Q: What does DFT-HSE06 give for a boron antisite on the nitrogen site (BN) in c-boron nitride (charge -1, spin 1/2, about C3v symmetry, nucleus: B with 3 N at 1.55 Å and 1 B at 1.73 Å, 1.73 Å from the atom with the most spin)?
A: The quadrupole coupling eQVzz/h of ¹¹B is 0.05 MHz, the net spin on the atom (in its Voronoi cell) is 0.315 electrons, the net s spin on the atom (in its PAW sphere) is 0.043 electrons and the net p spin on the atom (in its PAW sphere) is 0.210 electrons.